In2LaO6Sc [P-3m1] by MACE-MPA-0+D3(BJ) (machine-learned potential) -> formation energy from the elements -2.64 eV per atom